We ran HSE06 on r²SCAN+rVV10 geometries on zinc blende AlN doped with 16.7% Nd on the cation sites (stress-free, one quasi-random Al40Nd8N48 cell) (remark: not checked against measurements) and found that its energy relative to the wurtzite phase is 71.4 meV per formula unit.

We ran r²SCAN on polar orthorhombic (Pca21) Hf0.5Zr0.5O2 with Mg on 3.12% of the cation sites, compensating vacancies on 1.56% of the O sites and uncompensated vacancies on 3.12% of the O sites (stress-free, one quasi-random Zr16Hf15MgO61 cell) (remark: not checked against measurements) and found that its lattice constant a is 5.238 Å, its lattice constant b is 5.048 Å and its lattice constant c is 5.078 Å.

We ran B3LYP-D4/C-PCM on the fourth transition state in the aqueous cleavage of the Si-O bond of Si(OH)F2-OSiH3 (a cluster model of SiO2) by F⁻ (6 further explicit waters, etchant at 1 mol/L, associative path; at this point: H transfer) and found that its Si-O distance (bond to the leaving group) is 1.859 Å and its magnitude of the imaginary frequency is 600 cm-1.

We ran HSE06 ΔSCF on r²SCAN geometries on an In atom (with a share of the trapped electrons; neighbours O at 2.14, 2.22, 2.23, 2.25 and 2.32 Å; nearest metal In at 2.94 Å; 2.48 Å from the defect) at interstitial H (charge -1; as a hydroxyl; nearest metals In at 2.5 Å, In at 2.5 Å, In at 2.6 Å, In at 2.8 Å and In at 2.8 Å) in In2O3 in the amorphous phase (remark: not checked against measurements; a learned potential made the glass; it may ionize in a larger cell; metals trap two of the electrons, and in HSE06 such forms are almost never as stable as charge +1; includes a lasting rearrangement of the glass; without the cell's charged background, about 0.2 eV higher per unit of positive charge) and found that its core-level In 3d binding-energy shift (relative to its element's mean in the defect-free film) is -0.76 eV.